First-principles data

crystal & case & method & remark & intrinsic switching field from the maximum slope of the energy path, forward [MV/cm] & intrinsic coercive field from the maximum slope of the switching path, backward [MV/cm] \\
\hline
polar orthorhombic (Pca21) HfO2 with Y on 3.12% of the cation sites, Sc on 3.12% of the cation sites and compensating vacancies on 1.56% of the O sites & stress-free, one quasi-random Hf30YScO63 cell, uniform polarization reversal with oxygen crossing the cation planes, through Pbcm & LDA & the same calculation in r2SCAN+rVV10 missed its lab check; real films switch at far lower fields & 19.7 & 19.6 \\
Te-alloyed polar Pca2₁ Hf0.5Zr0.5O2 with Te on 12.5% of cation sites & zero stress, single Hf14Zr14Te4O64 SQS, homogeneous polarization switching via the tetragonal phase & r2SCAN+rVV10 & this method missed its lab check; the tetragonal structure is distorted; real films switch at far lower fields & 23.5 & 38.6 \\